Calculated properties

amorphous SiO2 with 4.1 OH per nm², reaction O-H* + Ge2H6 → O-GeH2(GeH3)* + H2, 1.45 nm² cell | ωB97M-V//r2SCAN+rVV10 with a CCSD(T) cluster correction (remark: not checked against measurements; one patch of a glass that a learned potential made; the slab has a lower form) | ΔE_r for forming the adsorbed products from the non-interacting reactants -0.43 eV | reaction energy between isolated reactants and isolated products -0.41 eV | reaction energy for desorption of the gaseous product 0.02 eV